Calculated properties

According to r2SCAN on HSE06 geometries, Si on Al's site next to interstitial H in alpha-Al2O3 (R-3c) (charge +1, spin 1/2, about C1 symmetry, nucleus: O with 1 Si at 1.84 Å, 3 Al at 1.91 to 2.01 Å and 1 H at 2.06 Å, 2.06 Å from the atom with the most spin) (remark: this charge is never the stable one; the sign means little, as η is near 1) has an eQV_zz/h at the ¹⁷O nucleus of 2.90 MHz.

At the a collision-limit estimate on ωB97M-V//PBE0-D3(BJ) level, the gas-phase reaction In(OtBu) → In + OtBu (remark: not checked against measurements; spin-orbit coupling is treated only roughly) shows an upper bound on log10(k∞/s⁻¹) at 200 °C of -21.2, an upper bound on log10(k∞/s⁻¹) at 300 °C of -14.7 and an upper bound on log10(k∞/s⁻¹) at 400 °C of -10.1.

According to r2SCAN+rVV10, a gain peak (mostly the symmetric Ge-H stretch of GeH3 bonded to Ge) in the infrared difference spectrum (after less before, reacting groups only, field normal to the surface, 20 cm-1 line width) of the step GeH4(g) → GeH3* + H* (at neighbouring atoms of two dimers in one row (bare Ge and bare Ge)) on pristine Si(001)(2×1) (2.4 nm² per periodic cell) (remark: the product may have lower forms) has a harmonic vibrational frequency of 2129 cm^-1.

According to DD-PBE0 on HSE06 geometries, the Cu-C pair (Cu_i–C_Si) in quartz (silicon(IV) oxide) (P3_221) (charge +2, spin 1/2, about C1 symmetry, nucleus: O with 1 Si at 1.61 Å and 1 Cu at 1.80 Å, 1.8 Å from the atom with the most spin) has an isotropic hyperfine interaction with the oxygen-17 nucleus of -19.0 MHz, a ¹⁷O anisotropic hfi parameter (A∥ − a)/2 of -13.9 MHz and a spin-up minus spin-down electron count in the atom's Voronoi cell of 0.073 electrons.